Simulation summary

Crystal	Space group	System	Theory	Remark	Magnetic moment [μ_B/atom]	measured
rhombohedral intermetallic CoPdNi₂	R3m	under biaxial strain of +2.4% in the (0001) plane, other dimensions fixed	DFT (LDA)	-	0.8	-
rhombohedral intermetallic Zr₂VFe₃	R3̄m	pressurized to 16 GPa	DFT (LDA)	doubtful: it relaxed to a cell whose proportions differ from the given one's by over 8%	0.0	-
tetragonal intermetallic CaZrCo₂	P4/mmm	-	vdW-DF-cx	-	0.1	-
Zr2VMo	Fm-3m	-	DFT-r2SCAN	not the ground state	0.8	-
NiZrF6	Fm-3m	+1.5% biaxial strain in the (001) plane	PBEsol+U	-	0.2	-
MnPt8	I4/mmm	+2.25% shear strain between [100] and [001]	DFT-PBEsol	-	0.5	-
trigonal manganese nickel palladium selenide (MnNiPdSe₆)	P312	-	MGGAC	not the ground state	0.4	-
orthorhombic intermetallic CoAu₅	Cmmm	-	DFT-HSE06	not the ground state	0.3	-
ScZrMn4	F-43m	-	DFT-r2SCAN	doubtful: the cells may be in different spin or electronic states, so their differences needn't come from the stated change	1.8	-
monoclinic intermetallic Fe₂NiPd	C2/m	-	DFT-PBEsol	-	1.6	-
orthorhombic copper metagermanate	Pmma	under uniaxial strain of -0.5% in the [010] direction	HSE06+D3(BJ)	not the ground state	0.2	-
hexagonal intermetallic CoNi₅	P6̄2m	-	DFT-PBEsol	-	0.8	-
Co2CuAl	Fmmm	-	PBEsol+SOC	-	0.5	-
orthorhombic copper manganese zirconium oxide (Cu₂MnZrO₄)	Amm2	-	DFT-PBEsol	-	0.0	-
pyrochlore Lu₂V₂O₇	-	pressurized to 12 GPa	AM05	-	0.2	Lu2V2O7 (pyrochlore, Fd-3m) at ambient pressure: saturation moment per atom = 0.169 μB (4.2 K)
Ni3In	P63/mmc	-	WC	-	0.1	-
TiV2Co6Sn3	Immm	-	DFT-PBEsol	-	0.7	-
CaNi4O8	R-3m	-0.5% uniaxial strain along [0001]	HISS	-	0.2	-
MnPd2Pb	Fm-3m	+2.4% biaxial strain in the (001) plane, other dimensions held	DFT-HSE06	-	1.2	-
B2 iron monoaluminide	-	-	rSCAN	-	0.4	-
tetragonal intermetallic CoPd₃	P4/mmm	under biaxial strain of +2% in the (001) plane, other dimensions fixed	DFT (LDA)	-	0.7	unstrained CoPd3 (phase not stated): saturation moment per atom = 0.84 μB
trigonal calcium iron lead oxide (Ca₃Fe₂PbO₉)	P3̄m1	-	vdW-DF2	-	0.4	-
cubic intermetallic NbIrTiAl	F4̄3m	-	r2SCAN+SOC	not the ground state	0.7	-
tetragonal intermetallic Mn₂CoZn	P4mm	-	mBEEF	-	2.3	-